DFT-r2SCAN predicts that neutral interstitial F (F_i) in orthorhombic SnSi11 (C222, #21) (24-atom cell) has a largest shift of a host atom of 0.909 Å.

DFT-PBEsol predicts that the (010) surface of Cd3Zn2S3Te2 (Cm) (6.3 Å film) has a surface energy of 0.37 J/m².